| formula | case | theory | shortest Cu–Al bond length between adsorbate and surface [Å] | shortest bond between an Cu atom of the adsorbate and an Cu atom of the surface [Å] | maximum Cu-C bond length within the adsorbate [Å] | maximum C-C bond length within the adsorbate [Å] |
|---|---|---|---|---|---|---|
| Cu(cod) adsorbed on Al/Cu-terminated θ-CuAl2(101) | cod: 1,5-cyclooctadiene | rev-vdW-DF2 | 2.51 | 2.55 | 2.35 | 1.54 |